DFT results

[harmonic transition-state theory on rev-vdW-DF2] reaction AlH(CH3)2* → Al(CH3)2* + H* on Al-terminated θ-CuAl2(001) precovered with 6.8 CH3 per nm², supercell area of 1.46 nm² (remark: this method missed its lab check on clean surfaces' barriers; the surface itself rearranges; the layer rearranges into a higher form than its reference, and a lower one may exist; the barrier may be too high, as the path starts above the reactants' lowest state): log10 k_fwd (s⁻¹) at 200 °C = 6.7, log10 k_fwd (s⁻¹) at 300 °C = 7.8, log10 k_fwd (s⁻¹) at 400 °C = 8.5, log₁₀(k_−1/s⁻¹), reverse step, per site with θ = 1 for each reacting adsorbate, T = 300 °C = 9.8
[HSE06] diamond cubic Si, Y_{i}, charge +2, spin 1/2, about C3v symmetry, nucleus: Si with 4 Si at 2.33 to 2.54 Å and 1 Y at 2.87 Å, 2.87 Å from the atom with the most spin, mean of 3 alike: ∫(ρ↑ − ρ↓) dV over the atom's Voronoi cell = 0.078 electrons, site-projected net spin of s character (PAW sphere) = 0.001 electrons, p-orbital spin population in the atom's PAW sphere = 0.025 electrons, d contribution to the site's PAW-sphere spin magnetisation = 0.001 electrons
[scalar-relativistic r2SCAN] isolated neutral Ba–Os diatomic system, lowest state found, E(AB) − E(A) − E(B) (remark: not checked against measurements; lacks spin-orbit coupling, which matters here): E_int at R = 1.2 Å = 126.3 eV, E_int at R = 1.3 Å = 78.37 eV, E_int at R = 1.4 Å = 48.01 eV, E_int at R = 1.5 Å = 28.62 eV, E_int at R = 1.6 Å = 16.24 eV, E_int at R = 1.8 Å = 3.630 eV
[PBEsol ΔSCF on r2SCAN+rVV10 geometries] bare AlN (10-10) substrate, O atom (bonded to H and C; donating an H bond to N) of intact adsorbed acetic acid, coverage = 1.08/nm2 (remark: its lab check passed, but had no case like this; at best metastable, as a reacted form is lower): O 1s BE (vs. E_vac of the adsorbate-free surface, one-point calibration to experiment) = 536.37 eV